Simulation summary

| Compound | System | Functional | Remark | Result |
|---|---|---|---|---|
| HF2⁻-mediated Nb–O bond scission in the Nb2O5 model cluster NbO(OH)2-ONbO(OH)2 in water | 3 further explicit waters, etchant at 1 mol/L, a path on which the metal first binds the new group | ωB97M-V/C-PCM//B3LYP-D4 | this method missed its lab check; includes the metal's uptake of water; the metal may hold too few waters; forms with a further bridge, which can be much lower, were left out | Gibbs energy of the reactant complex relative to the separated reactants (25 °C) -14.6 kJ/mol; Gibbs energy of the first intermediate relative to the separated reactants (with the bond whole and a new group other than water on the metal, 25 °C) -103.2 kJ/mol; Gibbs energy of the second transition state relative to the separated reactants (Nb-F forms, 25 °C) -50.6 kJ/mol; Gibbs energy of the second intermediate relative to the separated reactants (with the bond whole and a new group other than water on the metal, 25 °C) -129.4 kJ/mol; Gibbs energy of the third transition state relative to the separated reactants (H transfer, 25 °C) -72.4 kJ/mol; Gibbs energy of the third intermediate relative to the separated reactants (with the bond whole and a new group other than water on the metal, 25 °C) -95.5 kJ/mol |
| gas-phase dissociative electron attachment e⁻ + GeHEt2 → GeEt2 + H⁻ | - | CCSD(T)//ωB97X-D3(BJ) | not checked against measurements | thermochemical threshold energy at 0 K 1.61 eV |